Calculated properties

CrCo3 (space group I4/mmm, tetragonal); r2SCAN + SOC; orbital moment per Cr atom (M ∥ c) -0.002 μ_B; orbital moment μL of Cr for spins parallel to the a axis -0.002 μ_B
Hf3Fe2In3 (space group P-62m, hexagonal); r2SCAN meta-GGA; Curie point temperature 449 K; mean-field transition temperature TMF 592 K; paramagnetic Curie temperature θp 592 K
Sb4SiTe7 (space group P-3m1); r2SCAN + SOC (remark: The undoped crystal's own electrons and holes change the coefficient by 10 μV/K or more up to 10¹⁸ per cm³ at 300 K, up to 10¹⁹ at 600 K and up to 10²⁰ at 900 K, and the second set's often at heavier doping and lower temperature too. Those values hang on the gap, and on giving electrons and holes the same relaxation time. r2SCAN usually makes a gap too narrow. HSE06 gives these bands a gap of 0.08 eV); intrinsic σ/τ at 900 K 5.5 ×10¹⁸ per Ω m s
Ba3Rh2ZrO9 (space group P63/mmc, hexagonal); HSE06 hybrid DFT; calculated E_gap 0.84 eV
Cs2TaI2Br4 (space group I4/mmm); r2SCAN+rVV10; mean net atomic charge of Cs from Bader analysis 0.85 e; mean net atomic charge of Ta from Bader analysis 1.96 e; mean net atomic charge of I from Bader analysis -0.56 e; mean net atomic charge of Br from Bader analysis -0.63 e
interface between Ir(001) and rhombohedral trifluoride-type AlF3(10−10); r2SCAN+rVV10 (remark: this method failed a lab check: a work of adhesion's change between two substrates); interfacial work of separation 0.64 J/m²; interfacial work of adhesion (bounded above by 2γ of the metal) 0.64 J/m²; wetting angle θ 145 °
Sc2MgAu (space group P4/mmm, tetragonal), Mössbauer signal from 197Au nuclei; r2SCAN meta-GGA; ΔEQ(Au) 2.16 mm/s; Vzz(Au) 20.3 ×10²¹ V/m²; EFG asymmetry parameter η at the Au site 0.00
As2Se2S (space group C2/m, monoclinic); r2SCAN+rVV10; root-mean-square displacement of sulfur atoms along a at 298 K 0.109 Å; b-axis RMS displacement of S at 298 K 0.105 Å; root mean square atomic displacement (S, ∥ c, 298 K) 0.118 Å